Crystal & Symmetry & System & Functional & Remark & Result \\
\hline
MoSi2(110) surface step SiBr3Cl(a) → SiBr2Cl(a) + Br(a) (tetragonal phase, Mo/Si-terminated) & - & - & harmonic transition-state theory on rev-vdW-DF2 & this method missed its lab check on barriers; the barrier may be too low, as DFT didn't follow the whole path & log₁₀ of the forward rate constant k_f (s⁻¹) at 200 °C 9.9; log₁₀ of the forward rate constant k_f (s⁻¹) at 300 °C 10.4; log₁₀ of the forward rate constant k_f (s⁻¹) at 400 °C 10.7; log10 of the backward rate constant in site⁻¹ s⁻¹ at 300 °C and unit coverages 4.9; log10 of the reactive uptake coefficient per gas-surface collision at T = 300 °C 0.0 \\
the reaction cyclo[CCCCHCHCH]* → CCHCHCHCC* on Rh(100) & - & - & rev-vdW-DF2 & not checked against measurements & ΔE of reaction with adsorbates at infinite separation -1.45 eV \\
the reaction Al(C2H5)Cl* → Al(C2H5)* + Cl* on Al/Ru-terminated RuAl(110) & - & - & optB88-vdW//rev-vdW-DF2 & this method puts whole depositions too far uphill & ΔE of reaction with adsorbates at infinite separation 0.01 eV \\
one F atom replacing one O atom in amorphous In-Zn oxide (In:Zn atomic ratio 1:5) & - & at an O site with original Zn–O bond lengths of 1.93, 1.99, 2.04 and 2.07 Å & HISS & a learned potential made the glass; not checked against measurements; one site in one model & energy of the oxygen vacancy filling reaction with half a molecule of F2 (defect charge 0 unfilled and +1 filled, Fermi level at the conduction band minimum, negative if favoured) -5.85 eV; energy of the oxygen vacancy filling reaction with half a molecule of F2 (defect charge +2 unfilled and +1 filled, Fermi level at the conduction band minimum, negative if favoured) -5.45 eV \\
uncovered Cu(111) surface & - & reaction SiH3(NiPr2) → SiH3* + NiPr2* (dissociative adsorption), cell cross-section 0.88 nm² parallel to the surface & r2SCAN+rVV10 & - & TS bond length of the Si–N bond that is cleaved 2.82 Å; lower bound on the imaginary vibrational wavenumber of the transition state 161 cm⁻¹ \\
zinc-blende CdTe & - & defect pair of the Cd vacancy and an interstitial H atom (V_Cd–H_i), charge +1, atom: Te with 1 H at 1.67 Å and 3 Cd at 2.90 to 2.92 Å, 1.7 Å from the defect & r2SCAN ΔSCF & such values missed their lab check, which had only other elements & ΔE_B(Te 3d) relative to the perfect crystal 1.13 eV; initial-state component of the tellurium 3d XPS chemical shift, referenced to the defect-free host 0.81 eV; final-state relaxation contribution to the Te 3d BE shift from the perfect-lattice value 0.32 eV \\
anatase TiO2 & I41/amd & Co on Ti's site, net spin 1 μB at charge 0 and 2 μB at charge -1, in a metastable form at charge -1 & DD-r2SCAN & the same atoms are lower as another defect; a lower electronic state was found; such values missed their lab check & reorganization energy in charge state 0, from the optimized geometry of charge state -1 0.92 eV; S_HR in charge state 0, from the geometry of charge state -1 15; effective phonon frequency ħΩ for charge state 0 in the 0/-1 configuration coordinate diagram 53 meV; reorganization energy in charge state -1, from the optimized geometry of charge state 0 1.04 eV; S_HR in charge state -1, from the geometry of charge state 0 17; effective phonon frequency ħΩ for charge state -1 in the 0/-1 configuration coordinate diagram 53 meV \\
aqueous species Mg(C2H7O7P2)(H2O)4⁺ & - & octahedral, singlet, ligand bound by 2 phosphoryl O, protonated at alcohol O and phosphoryl O ×3; ligand, in any protonation state: 1-hydroxyethane-1,1-diphosphonate & ωB97M-V/SMD//B3LYP-D4 with 12 explicit outer waters & - & Σq_IAO(outer H2O) 0.42 e \\